{"compound": "Y2ClF", "system": "free-standing 2D crystal", "method": "DFT-PBE", "remark": "doubtful: the cell and its end members may not have kept one structure", "energy of mixing from YCl and YF as such sheets [meV/atom]": -34.49}
{"compound": "Y8Cl7F", "system": "sheet", "method": "DFT-PBE", "remark": "doubtful: the cell and its end members may not have kept one structure", "energy of mixing from YCl and YF as such sheets [meV/atom]": -5.924}